Computed values

| Formula | Symmetry | Theory | Result |
|---|---|---|---|
| Ca₃BiBr₃ | #221 | r2SCAN+rVV10 shifted to the HSE06 gap | refractive index in the long-wavelength limit 2.19; electronic dielectric constant 4.78; index of refraction at 589 nm 2.41; energy at which direct absorption first reaches 1 per micrometre 2.40 eV; calculated absorption onset relative to the band gap 0.00 eV; energy at which direct absorption first reaches 10 per micrometre 2.82 eV |
| CuCoMnO₄ | #91 | r2SCAN+U | distance between the nearest cobalt and oxygen atoms 1.92 angstrom; distance between the nearest manganese and oxygen atoms 1.93 angstrom; distance between the nearest copper and oxygen atoms 1.96 angstrom |